Computed values

According to DFT (r2SCAN), a free-standing [100] NW (diameter 0.65 nm) of Al₃Sc (scandium trialuminide) (#221) (8 atoms per unit cell, composition Al₆Sc₂, competing magnetic state with local moments up to 0.09 μ_B summing to 0.16 μ_B) (remark: not checked against measurements; another spin state competes) has a ballistic Landauer conductance normalised to wire cross-sectional area (axial current, 300 K) of 0.713 ×10¹⁵ S/m². According to DFT (r2SCAN), a free-standing 0.63 nm diameter [001] nanowire of MoSi2 (I4/mmm) (18 atoms per repeat, as Mo6Si12, in a competing spin state with moments of up to 0.13 μB that sum to 0.5 μB) (remark: not checked against measurements; another spin state competes) has a ballistic Landauer conductance normalised to wire cross-sectional area (axial current, 300 K) of 1.13 ×10¹⁵ S/m².